DFT results

Q: What does r2SCAN give for Ni4Ca3As4 (Immm, #71)?
A: The middle principal plasma frequency normalised by the highest is 0.81, the planar-surface α_s is 50 %, the daylight transmittance at a film thickness of 10 nm is 41 %, the localized surface plasmon resonance quality factor −ε_1/ε_2 at 633 nm is 0.19, the 633 nm reflectivity is 51 % and the reflectance contrast between polarisations at 633 nm is 23 points.